Calculated properties

a-SiO2 with a surface OH coverage of 4.1 per nm², reaction O-[C4H12NSi]* + Hf(NEtMe)4 → O-Hf(NEtMe)3* + [C4H12NSi]NEtMe (Hf(NEtMe)4 = tetrakis(ethylmethylamido)hafnium) at a full inhibitor layer of bis(dimethylamino)dimethylsilane (bound by SiMe2(NMe2)2 + H* → SiC4H12N* + C2H7N; 2.1 per nm²), 1.45 nm² cell by r2SCAN+rVV10 (remark: not checked against measurements; one patch of a glass that a learned potential made; the separated products may be too high; the slab has a lower form) → reaction energy (from the separated reactants to the separated products) -0.14 eV
the gas-phase ion-pair formation e⁻ + InMe(OSiH3) → In(OSiH3)⁺ + CH3⁻ + e⁻ by CCSD(T)//ωB97X-D3(BJ) (remark: not checked against measurements) → thermochemical threshold energy at 0 K 9.81 eV
gas-phase reaction BMe2(NHtBu) → BMe2(NH2) + Me2C=CH2 by transition-state theory on ωB97M-V//PBE0-D3(BJ) (remark: not checked against measurements) → log10 of the high-pressure rate constant in s⁻¹ (200 °C) -23.2, log10 of the high-pressure rate constant in s⁻¹ (300 °C) -16.7, log10 of the high-pressure rate constant in s⁻¹ (400 °C) -12.1
amorphous carbon-doped silicon oxide (SiCOH) with a methyl/Si molar ratio of two thirds (represented by Si27C18O45H54), one H2O molecule, at one cell's bottleneck, centred 2.19 Å from the nearest atom of the undisturbed glass, closest contact H to H 2.23 Å by r2SCAN+rVV10 (remark: not checked against measurements; the glass is a bond-switching model; a lower path may be missing; the top is approximate, as no saddle converged) → barrier to permeation (highest point of the easiest path through the glass, relative to the free gas) -0.22 eV, barrier to diffusion (highest point of the easiest path through the glass, relative to the lowest site) 0.29 eV, zero-point correction to the barrier to permeation 0.03 eV
gaseous SiMe3(NEtMe), name: (ethylmethylamino)trimethylsilane by r2SCAN-D4//ωB97X-D3(BJ) (remark: not checked against measurements) → vertical ionization energy 7.56 eV, adiabatic ionization energy 7.16 eV
Si, palladium interstitial migration, path: the lowest for long-range travel, charge 0 by r²SCAN (remark: this method missed its lab check) → migration barrier at a hydrostatic volume change of -1.5% 0.190 eV, migration barrier at a hydrostatic volume change of +1.5% 0.094 eV, migration barrier at -2% biaxial strain in the (001) plane in the most favourable orientation 0.234 eV, migration barrier at +2% biaxial strain in the (001) plane in the most favourable orientation 0.074 eV, migration barrier at -1% strain under uniaxial stress along [110] in the most favourable orientation 0.154 eV, migration barrier at +1% strain under uniaxial stress along [110] in the most favourable orientation 0.118 eV
atomic O adsorbed on Cu(100), with half a layer of Cl in fourfold hollows (c(2×2)), coverage 0.99 per nm² by rev-vdW-DF2 → shortest bond from adsorbate O to surface Cu 1.96 Å
reaction Mo(N(CH3)2)2* → Mo(CH3NCH2)(N(CH3)2)* + H* on Si-terminated Mo3Si(110) by harmonic transition-state theory on rev-vdW-DF2 (remark: this method missed its lab check on barriers; the barrier may be too low, as DFT didn't follow the whole path) → log10 of the forward rate constant in s⁻¹ (200 °C) 4.3, log10 of the forward rate constant in s⁻¹ (300 °C) 5.9, log10 of the forward rate constant in s⁻¹ (400 °C) 7.0, log10 of the backward rate constant in s⁻¹ (300 °C, per site at unit coverages) 7.0
splitting of adsorbed BH2N(C(CH3)(NCH3))(CH3) into surface-bound BH2 and N,N'-dimethylacetamidinate fragments on the (10-11) face of ruthenium, Me-amd: N,N'-dimethylacetamidinate by rev-vdW-DF2 → B-N distance in the transition state (breaking bond) 2.35 Å, magnitude of the transition state's imaginary frequency (rigid slab) 253 cm-1, net Bader charge on the adsorbate in the transition state -0.77 e, zero-point correction to the forward barrier -0.10 eV
Al replacing Zn, plus added H, near the interface of an amorphous Al2O3 layer on amorphous InGaZn4O7, 6.7 Å into the amorphous InGaZn4O7 from interface 1 by HSE06 (remark: one site in one model; not checked against measurements) → binding energy (positive if bound) relative to a free H atom (Fermi level at the VBM of amorphous InGaZn4O7) 5.09 eV, binding energy (positive if bound) relative to a free H atom (Fermi level at mid-gap of amorphous InGaZn4O7) 3.86 eV, binding energy (positive if bound) relative to a free H atom (Fermi level at the CBM of amorphous InGaZn4O7) 2.62 eV
prereaction complex for the ligand exchange YCl3(g) + Si2H6(g) → YHCl2(g) + SiH3SiH2Cl(g), singlet by ωB97X-D3(BJ) → entropy at 298 K and 1 bar relative to the separated reactants -146.3 J/(mol K), Y-Si distance (additional bond between the two reactants) 3.05 Å, Y-Si Mayer bond order (additional bond between the two reactants) 0.22, Y-H distance (additional bond between the two reactants) 2.42 Å, Y-H Mayer bond order (additional bond between the two reactants) 0.13, total Hirshfeld charge on the first reactant's atoms -0.20 e
zircon-type HfSiO4, hafnium vacancy defect, charge -1, spin 1/2, about C1 symmetry, nucleus: O with 1 Si at 1.63 Å and 2 Hf at 2.11 to 2.33 Å, 2.74 Å from the atom with the most spin by HSE06 (remark: this charge is never the stable one) → net p spin on the atom (in its PAW sphere) 0.028 electrons